Calculated properties

amorphous indium zinc oxide with an atomic In:Zn ratio of 1:3, interstitial H (charge 0; as H on metal; nearest metals Zn at 1.9 Å, Zn at 2.2 Å, Zn at 2.7 Å, Zn at 2.7 Å and Zn at 2.9 Å) / LAK on r2SCAN geometries (remark: not checked against measurements; a learned potential made the glass; this form is never the stable one in HSE06) / standard deviation of the whole ESR pattern from In, Ga and H hyperfine splittings: 20.2 mT / standard deviation of the whole ESR pattern from In, Ga and H hyperfine splittings (without the nucleus that adds most): 6.4 mT / participation ratio of the spin (as a share of a cell of about 150 atoms): 0.031
InGaZnO4 in the amorphous state, O vacancy holding one H (charge 0; as H on metal; the missing O was bonded to 1 In and 3 Zn; nearest metals Zn at 1.7 Å, Zn at 1.9 Å, Zn at 2.6 Å, In at 2.7 Å and Ga at 3.2 Å) / HSE06 on r2SCAN geometries (remark: not checked against measurements; a learned potential made the glass; this form is never the stable one in HSE06) / standard deviation of the whole ESR pattern from In, Ga and H hyperfine splittings: 158.4 mT / standard deviation of the whole ESR pattern from In, Ga and H hyperfine splittings (without the nucleus that adds most): 11.3 mT / participation ratio of the spin (as a share of a cell of about 170 atoms): 0.037